When Ru(Me-amd) adsorbed on Ru(10-11) (Me-amd: N,N'-dimethylacetamidinate) is calculated with rev-vdW-DF2, the shortest bond from adsorbate Ru to surface Ru is 2.38 Å, the shortest bond from adsorbate N to surface Ru is 2.09 Å, the shortest bond from adsorbate C to surface Ru is 2.12 Å, the Ru-N bond length within the adsorbate is 2.08 Å, the longest C-N bond length within the adsorbate is 1.48 Å and the C-C bond length within the adsorbate is 1.51 Å.

When an oxygen interstitial defect complexed with a sulfur substitutional in diamond-cubic germanium (at the measured lattice, charge 0, C1 symmetry, local vibrational mode: the 4th highest of 4) is calculated with DFT-r2SCAN, the isotope shift of the harmonic wavenumber (³⁴S in place of ³²S at the defect's S) is -3.2 cm-1.

When MoOCl4 adsorbed on a full inhibitor layer of ethanol (bound by EtOH + OH* → C2H5O* + H2O; 5.4 per nm²) on amorphous Al2O3 with 7.2 OH per nm² (1.11 nm² cell) is calculated with transition-state theory on optB88-vdW//r2SCAN+rVV10 (remark: not checked against measurements; one patch of a glass that a learned potential made; the slab has a lower form; with estimated vibrations), the log10 of the rate constant of molecular desorption in s⁻¹ (250 °C) is 11.0, the log10 of the rate constant of molecular desorption in s⁻¹ (400 °C) is 12.2 and the log10 of the rate constant of molecular desorption in s⁻¹ (550 °C) is 13.0.

We ran RPBE//rev-vdW-DF2 on the reaction W(CO)5* → W(CO)4* + CO* on W(110) (remark: this method puts whole depositions too far uphill) and found that its reaction energy (each species adsorbed separately) is -0.06 eV.

We ran PBE0-D3(BJ) on the gas-phase reaction NbF5(NCMe) → NbF5 + MeCN (NCMe: acetonitrile) (remark: not checked against measurements) and found that its bond dissociation enthalpy at 298 K is 76.2 kJ/mol and its reaction entropy at 298 K and 1 bar is 144 J/(mol K).

We ran scalar-relativistic r2SCAN on a pair of neutral H and Co atoms in vacuum (lowest-energy state found, classical scattering from the repulsive branch, Co incident on H at rest, as a function of laboratory energy) (remark: not checked against measurements) and found that its nuclear stopping cross section (at 5947 eV) is 143 eV Å², its nuclear stopping cross section (at 17840 eV) is 203 eV Å², its nuclear stopping cross section (at 59465 eV) is 240 eV Å² and its nuclear stopping cross section (at 178396 eV) is 211 eV Å².

We ran CCSD(T)//ωB97X-D3(BJ) on the EI fragmentation of gaseous Cr(PF$_3$) to Cr⁺ (Cr(PF$_3$) + e⁻ → Cr⁺ + PF$_3$ + 2e⁻) (remark: not checked against measurements) and found that its thermochemical threshold energy at 0 K is 6.82 eV.

We ran LAK on r2SCAN geometries on an O atom (neighbours Ga at 1.84 Å (which has 3 O), Zn at 1.89 Å (4 O), Ga at 1.91 Å (4 O); 2.87 Å from the defect) at an O vacancy (charge +1; the missing O was bonded to 2 Ga and 1 Zn; nearest metals Ga at 1.6 Å, Ga at 1.8 Å, Zn at 2.0 Å, Zn at 3.1 Å and Ga at 3.7 Å) in InGaZnO$_4$ in a low-density amorphous state at 5.24 g/cm³ (remark: a learned potential made the glass; this form is never the stable one in HSE06) and found that its net s spin on the atom (in its PAW sphere) is 0.006 electrons and its net p spin on the atom (in its PAW sphere) is 0.058 electrons.

When the reaction SiMe2(tBu)(NMe2) → C8H20NSi* + H* (by C-H scission, on the surface's metal atoms; SiMe2(tBu)(NMe2) = (tert-butyl)(dimethylamino)dimethylsilane) on bare TiN(100) surface (A = 1.16 nm², P = 10 Pa) is calculated with transition-state theory on r2SCAN+rVV10 (remark: this method missed its lab check on sticking probabilities; with estimated vibrations), the Arrhenius activation energy of the reaction from the adsorbed state (250 °C) is 1.67 eV, the log10 of the prefactor of the reaction from the adsorbed state in s⁻¹ (250 °C) is 12.7, the log10 of the rate constant of the reaction from the adsorbed state in s⁻¹ (250 °C) is -3.4, the log10 of the reverse rate constant in s⁻¹ (250 °C) is 1.2 and the log10 of the reaction probability per collision (250 °C) is -13.4.

We ran DFT-r2SCAN on sulfur on the oxygen site in ordered Hf$_{0.5}$Zr$_{0.5}$O$_2$ in Pc, no. 7 (polar orthorhombic polymorph, (001) planes occupied alternately by hafnium and zirconium, defect of net charge 0 at the oxygen position 2.04 to 2.14 Å from 2 Hf and 2.17 Å from 1 Zr) (remark: such values missed their lab check) and found that its initial-state O 1s binding-energy shift from the perfect crystal (one atom 3.1 Å from the defect's centre, the higher in value of 2 sorts there) is 0.11 eV, its initial-state O 1s binding-energy shift from the perfect crystal (mean over 2 atoms 3.2 Å from the defect's centre) is 0.01 eV, its initial-state O 1s binding-energy shift from the perfect crystal (one atom 3.9 Å from the defect's centre) is 0.14 eV, its initial-state O 1s binding-energy shift from the perfect crystal (one atom 4.1 Å from the defect's centre) is 0.15 eV, its initial-state O 1s binding-energy shift from the perfect crystal (one atom 4.2 Å from the defect's centre) is 0.21 eV and its initial-state O 1s binding-energy shift from the perfect crystal (one atom 4.3 Å from the defect's centre) is 0.16 eV.

When the antipolar Pbca phase of HfO$_2$ (polar-phase (101) in-plane lattice, ε$_∥$ = -3%, this phase in its lowest-energy epitaxial orientation) is calculated with DFT (LDA) (remark: not checked against measurements), the shortest edge of the pseudocubic cell is 4.828 Å, the middle edge of the pseudocubic cell is 4.982 Å and the longest edge of the pseudocubic cell is 5.171 Å.

When the reaction SiClOH* → OH* + SiCl* on Si-terminated Mo5Si3(110) is calculated with harmonic transition-state theory on optB88-vdW//rev-vdW-DF2 (remark: the same calculation in rev-vdW-DF2 missed its lab check on barriers), the log10 of the forward rate constant in s⁻¹ (200 °C) is 2.8, the log10 of the forward rate constant in s⁻¹ (300 °C) is 4.5, the log10 of the forward rate constant in s⁻¹ (400 °C) is 5.7 and the log10 of the backward rate constant in s⁻¹ (300 °C, per site at unit coverages) is 7.0.

When a C atom (bonded to 3 F and C; one of 2 alike) of intact adsorbed hexafluoroacetylacetone (enol) on OH-terminated m-ZrO$_2$(-111) (4.5 bridging OH nm⁻²) (surface concentration Γ = 0.75 nm⁻²) is calculated with r2SCAN ΔSCF on r2SCAN+rVV10 geometries (remark: not checked against measurements; at best metastable, as a reacted form is lower; a bond of the surface opens), the core-level C 1s binding-energy shift (relative to C bonded to 3 F and C in gaseous Hhfac, 1.34, 1.34, 1.34 and 1.52 Å from its heavy neighbours) is -2.25 eV, the initial-state part of the C 1s shift (relative to C bonded to 3 F and C in gaseous Hhfac, 1.34, 1.34, 1.34 and 1.52 Å from its heavy neighbours) is -1.08 eV and the final-state (screening) part of the C 1s shift (relative to C bonded to 3 F and C in gaseous Hhfac, 1.34, 1.34, 1.34 and 1.52 Å from its heavy neighbours) is -1.17 eV.

When interstitial C in Al2Sc in Fd-3m is calculated with PBEsol + defect scattering theory (remark: not checked against measurements), the residual resistivity in the dilute limit is 22.1 μΩ cm per at.%.

When a C atom (bonded to 3 H and Al) of intact adsorbed AlMe3 on distorted, bare (100) slab of cubic TaN (surface concentration Γ = 0.65 nm⁻²) is calculated with PBEsol ΔSCF on r2SCAN+rVV10 geometries (remark: not checked against measurements; the thin slab distorts; the surface is metastable, as it has a lower form; the slab is probably too thin, so it may be 0.4 eV off), the core-level C 1s binding-energy shift (relative to C bonded to 3 H and Al in gaseous AlMe3, after adding the adsorbate-free surface's work function) is -1.86 eV.

We ran CCSD(T)//ωB97X-D3(BJ) on the ligand-exchange pathway from SnCl$_4$ + Si$_2$H$_6$ to SnHCl$_3$ + SiH$_3$SiH$_2$Cl in the gas phase (remark: not checked against measurements) and found that its reaction enthalpy at 298 K is -12.3 kJ/mol.

We ran ωB97M-V//ωB97X-D3(BJ) on the gas-phase dissociation Ga(NEtMe)3⁺ → Ga(NEtMe)2 + NEtMe⁺ (rearranged) (remark: not checked against measurements) and found that its dissociation energy at 0 K is 1.21 eV.

When one Xe atom in P-doped silica glass (PSG, atomic P/Si = 1/8, Si$_{32}$P$_4$O$_{74}$ supercell) is calculated with r2SCAN+rVV10 (remark: not checked against measurements; the glass is a bond-switching model; in some cells counted from a lower form of the glass), the solution energy at the lowest site (from the free gas, negative if bound, median over 5 cells) is -0.19 eV and the solution energy at the lowest site with zero-point energy (from the free gas, negative if bound, median over 5 cells) is -0.18 eV.

When a hydrogen interstitial defect complexed with a hydrogen interstitial defect in zinc-blende Si$_{0.5}$Ge$_{0.5}$ in F-43m, no. 216 (an ordered alloy, charge 0, C2v symmetry, local vibrational mode: the 3rd highest of 4, mainly a rattling of the whole H2 molecule) is calculated with PBEsol at r2SCAN's lattice, the harmonic wavenumber (64-site cell, one k-point) is 697 cm-1.

We ran B2GP-PLYP-D3(BJ)//ωB97X-D3(BJ) on the gas-phase dissociative ionization e⁻ + InMeCl → InMe + Cl⁺ + 2 e⁻ (remark: not checked against measurements) and found that its thermochemical threshold energy at 0 K is 15.59 eV.

We ran rev-vdW-DF2//r2SCAN+rVV10 on H$_2$O on the clean SrO-terminated tetragonal SrTiO$_3$(001) surface (coverage 0.83 per nm², reacted: split into OH (on Sr) and H (on O), 1 O-H bond opened) (remark: the real surface's reconstruction is left out; other products may be lower) and found that its reactive adsorption energy from the gas (negative if exothermic) is -1.36 eV.

We ran rev-vdW-DF2 on CHC(CH)N adspecies on the Si termination of CoSi$_2$(111) and found that its C-N bond length within the adsorbate is 1.33 Å.

We ran DFT-PBEsol on wurtzite GaN with Mg on 8.33% of the cation sites and Hf on 8.33% of the cation sites ((0001) film at -2% biaxial strain, one quasi-random Ga40Mg4Hf4N48 cell, single domain) (remark: the same calculation in r2SCAN+rVV10 missed its lab check) and found that its piezoelectric constant d33,f of a clamped film (along its normal) is 2.48 pm/V.

We ran B2GP-PLYP-D3(BJ)//ωB97X-D3(BJ) on the electron-induced heterolytic cleavage CHF$_2$CF$_2$CHF$_2$ → CHF$_2$CF$_2$CHF⁺ + F⁻ in the gas phase (parent molecule: 1,1,2,2,3,3-hexafluoropropane) (remark: not checked against measurements) and found that its thermochemical threshold energy at 0 K is 10.80 eV.

We ran r2SCAN-D4//ωB97X-D3(BJ) on the reactant-complex minimum on the gas-phase potential energy surface for the addition VOCl$_3$ + NH$_3$ → V(NH$_2$)(OH)Cl$_3$ (multiplicity: singlet) (remark: not checked against measurements) and found that its enthalpy at 298 K relative to the separated reactants is -57.3 kJ/mol.

We ran r2SCAN+rVV10//rev-vdW-DF2 on N$_2$H$_4$/Rh(111) (remark: the same calculation in rev-vdW-DF2 missed its lab check; the slab's lower magnetic state isn't used) and found that its adsorption energy (negative if bound) is -1.76 eV and its formation energy (against NH3(g) and H2(g)) is 0.29 eV.

We ran DFT-HSE06 on Hf$_2$Pd$_2$In in P4/mbm, no. 127 (remark: not checked against measurements; the lattice has imaginary phonons at 295 K in one or more functionals) and found that its Fermi surface area summed over both spins is 18.5 Å⁻², its mean Fermi velocity is 6.11 ×10⁵ m/s and its density of states at the Fermi level is 0.413 states/(eV atom).

When an O atom (neighbours Ga at 1.89 Å (which has 5 O), In at 2.09 Å (5 O), In at 2.16 Å (4 O); 2.68 Å from the defect) at an O vacancy (charge +1; the missing O was bonded to 1 In and 2 Ga; nearest metals In at 2.1 Å, Ga at 2.1 Å, Ga at 2.8 Å, Ga at 3.2 Å and Ga at 3.3 Å) in amorphous multicomponent oxide with In, Ga and Zn cations in a mole ratio of 1:3:2 is calculated with DFT-r2SCAN (remark: not checked against measurements; a learned potential made the glass; it may ionize in a larger cell; this form is never the stable one in HSE06), the isotropic ¹⁷O hyperfine coupling is -106 MHz, the principal ¹⁷O hyperfine value (smallest in size) is -98.0 MHz, the principal ¹⁷O hyperfine value (middle in size) is -98.0 MHz and the principal ¹⁷O hyperfine value (largest in size) is -122 MHz.

When Cl atom transfer from adsorbed SiBr$_2$Cl to the Si-terminated (112) surface of tetragonal WSi$_2$, leaving SiBr$_2$* is calculated with harmonic transition-state theory on optB88-vdW//rev-vdW-DF2 (remark: the same calculation in rev-vdW-DF2 missed its lab check on barriers), the log10 of the forward rate constant in s⁻¹ (200 °C) is 9.1, the log10 of the forward rate constant in s⁻¹ (300 °C) is 9.7, the log10 of the forward rate constant in s⁻¹ (400 °C) is 10.1 and the log10 of the backward rate constant in s⁻¹ (300 °C, per site at unit coverages) is 6.2.

We ran DFT (LDA) on layered hexagonal AlN alloyed with Lu (16.7% of the cation sublattice), flat layers imposed (on a wurtzite-phase (0001) template at +3% epitaxial strain, single quasirandom Al$_{40}$Lu$_8$N$_{48}$ supercell) (remark: the same calculation in HSE06 missed its lab check) and found that its theoretical band gap (counting any defect levels) is 2.08 eV.

We ran PBEsol + Boltzmann transport with a constant relaxation time on LaGeI in P-3m1, no. 164 (r2SCAN-relaxed structure) (remark: the same calculation in r2SCAN missed its lab check on Hall coefficients for a constant mean free path; without dispersion, so weakly bound layers or chains may lie too far apart; so anisotropic that a polycrystal's value can lie far from the mean; numerically unsure, as it hardly conducts in one direction) and found that its ordinary weak-field Hall coefficient at 295 K (negative if electron-like) (field along a) is -3.27 ×10⁻¹⁰ m³/C, its ordinary weak-field Hall coefficient at 295 K (negative if electron-like) (field along c) is -2.84 ×10⁻¹⁰ m³/C and its ordinary weak-field Hall coefficient at 295 K (negative if electron-like) (averaged over directions) is -3.12 ×10⁻¹⁰ m³/C.

We ran ωB97X-D3(BJ) on the pre-reaction complex of the gas-phase oxidative addition RuCl2(CO)2 + NH3 → RuH(NH2)Cl2(CO)2 (multiplicity: singlet) and found that its N-H distance (bond that the reaction breaks) is 1.02 Å, its N-H Mayer bond order (bond that the reaction breaks) is 0.96, its Ru-N distance (bond that the reaction forms) is 2.15 Å, its Ru-N Mayer bond order (bond that the reaction forms) is 0.42, its Ru-H distance (bond that the reaction forms) is 2.66 Å and its Ru-H Mayer bond order (bond that the reaction forms) is 0.00.